{"formula": "2H-tungsten(IV) telluride", "case": "+1.6% axial strain along [0001] at fixed cross-section", "experiment": "WTe2 (1T'): band gap 0.06 eV (monolayer, film, epitaxial, approximate, spin-orbit gap, STS and ARPES)", "xc": "LMBJ", "calculated bandgap energy [eV]": 1.00}
{"formula": "Al3PSb2", "sg": "P3m1", "xc": "PBEsol", "calculated bandgap energy [eV]": 0.31}
{"formula": "K2CuIrH6", "sg": "P-3m1", "case": "biaxial ε∥ = +1%, (0001) plane", "xc": "HSE06", "calculated bandgap energy [eV]": 3.23}
{"formula": "ordered Bi2S1.5Se0.5Te", "sg": "R3m", "xc": "rVV10", "calculated bandgap energy [eV]": 0.30}
{"formula": "TaPt2Se2S3Te", "sg": "Cm", "xc": "rVV10", "calculated bandgap energy [eV]": 0.00}
{"formula": "BaSrLaRuO6", "sg": "R3", "case": "-1.5% uniaxial strain along [11-20]", "xc": "PBEsol", "remark": "not the ground state", "calculated bandgap energy [eV]": 0.20}
{"formula": "ordered LiGa0.5Al0.5Se2", "sg": "I-42m", "xc": "PBEsol", "calculated bandgap energy [eV]": 1.65}
{"formula": "CaNi3ZnAl", "sg": "P2/m", "case": "ε_[100] = -1%, uniaxial", "xc": "HISS", "calculated bandgap energy [eV]": 0.00}
{"formula": "Zr2TiGeO8", "sg": "Pmmm", "xc": "SOGGA11-X", "calculated bandgap energy [eV]": 4.99}
{"formula": "NiAs-type titanium monoarsenide", "xc": "r2SCAN+rVV10", "calculated bandgap energy [eV]": 0.00}
{"formula": "W5Ag", "sg": "Cmmm", "case": "biaxial ε∥ = +2%, (001) plane", "xc": "HISS", "calculated bandgap energy [eV]": 0.00}
{"formula": "KBrCl2", "sg": "R-3m", "case": "applied [1-100]–[0001] shear of +3%", "xc": "PBEsol", "calculated bandgap energy [eV]": 2.40}
{"formula": "Hg7S5Se2", "sg": "R3m", "case": "lattice fixed to that of Cd7S5Se2", "xc": "r²SCAN", "calculated bandgap energy [eV]": 0.00}
{"formula": "La2ZnO4", "sg": "I4/mmm", "xc": "HSE06", "calculated bandgap energy [eV]": 2.12}
{"formula": "ordered Mg0.25Cd0.75Se0.25S0.25Te0.5", "sg": "Pm", "xc": "HSEsol", "calculated bandgap energy [eV]": 1.48}
{"formula": "SiO2", "sg": "P21/c", "case": "-2.4% biaxial strain in the (001) plane, other dimensions held", "experiment": "unstrained SiO2 (phase not stated): band gap 9.0 eV (indirect)", "xc": "HISS", "calculated bandgap energy [eV]": 8.72}